## tetragonal RbTiO2F (P4/mmm, tetragonal)
r²SCAN+rVV10 results
mass density: 4.84 g/cm3
energy above the convex hull of competing phases: 154 meV per atom
cohesion energy: 5.53 eV per atom

## orthorhombic Li4CoO4 (Cmcm, orthorhombic)
DFT-r2SCAN results
mass density: 2.89 g/cm3
energy above the convex hull of competing phases: 55 meV per atom
cohesion energy: 4.26 eV per atom

## cubic MnCoNiGe (F-43m, cubic)
DFT-r2SCAN results
mass density: 8.43 g/cm3
energy above the convex hull of competing phases: -3 meV per atom
cohesion energy: 4.41 eV per atom
total DOS at the Fermi energy: 0.25 per eV per atom

## claudetite II (As2O3) (P21/c)
r²SCAN+rVV10 results
mass density: 4.11 g/cm3
energy above the convex hull of competing phases: 7 meV per atom
cohesion energy: 4.23 eV per atom
experiment: density = 4020 kg/m³ (monoclinic (claudetite II)), cohesive energy = 4.1007 eV per atom (claudetite, 0 K)

## kotulskite (PdTe)
DFT-r2SCAN results
mass density: 8.94 g/cm3
cohesion energy: 3.54 eV per atom
total DOS at the Fermi energy: 0.528 per eV per atom
experiment: density = 9.18 g/cm³ (kotulskite, nickeline type), cohesive energy = 626 kJ/mol (heats of formation)

## NiPd2Zn (I4/mmm)
DFT-r2SCAN results
mass density: 10.41 g/cm3
energy above the convex hull of competing phases: 77 meV per atom
cohesion energy: 3.86 eV per atom
total DOS at the Fermi energy: 0.94 per eV per atom

## monoclinic Hg3O2(SO4) (Cm, monoclinic)
r²SCAN+rVV10 results
mass density: 8.39 g/cm3
energy above the convex hull of competing phases: 24 meV per atom
cohesion energy: 3.15 eV per atom
experiment: Hg3O2(SO4) (schuetteite, P3121): density = 8.18 g/cm³ (synthetic, specific gravity)

## tetragonal Fe2VO4F2 (P4_2/mnm, tetragonal)
r²SCAN+U results
mass density: 4.63 g/cm3
energy above the convex hull of competing phases: 67 meV per atom